Simulation summary

aqueous-phase ligand substitution [Co(H2O)6]²⁺ + C7H4O3²⁻ → [Co(C7H4O3)(H2O)4] + 2 H2O, ligand, in any protonation state: salicylate by LC-ωPBE-D3(BJ)/SMD//B3LYP-D4 with no outer waters (remark: the same calculation in ωB97M-V/SMD missed its lab check; the method's mean absolute error on like measurements is 10.4 log units) → log10 of the stability constant at 25 °C 19.6
aqueous complexation [Al(C6H4O2)2(H2O)2]⁻ + C6H4O2²⁻ = [Al(C6H4O2)3]³⁻ + 2 H2O, ligand, in any protonation state: catecholate by r2SCAN-D4/SMD//B3LYP-D4 with no outer waters (remark: the same calculation in ωB97M-V/SMD missed its lab check; the method's mean absolute error on like measurements is 10.1 log units) → log10 of the stability constant at 25 °C 20.8
solution equilibrium [Ga(H2O)6]^3+ + C6H18N4 <=> [Ga(C6H19N4)(OH)(H2O)2]^3+ + 3 H2O with water as the solvent, ligand, in any protonation state: triethylenetetramine by PBE0-D3(BJ)/SMD//B3LYP-D4 with 12 explicit outer waters (remark: the same calculation in ωB97M-V/SMD missed its lab check; the method's mean absolute error on like measurements is 3.3 log units) → log10 of the stability constant at 25 °C 24.6
ligand exchange reaction [GeF(H2O)2]⁺ + F⁻ → [GeF2(H2O)] + H2O in water by r2SCAN-D4/SMD//B3LYP-D4 with 12 explicit outer waters (remark: the same calculation in ωB97M-V/SMD missed its lab check; the method's mean absolute error on like measurements is 2.9 log units) → log10 of the stability constant at 25 °C 4.7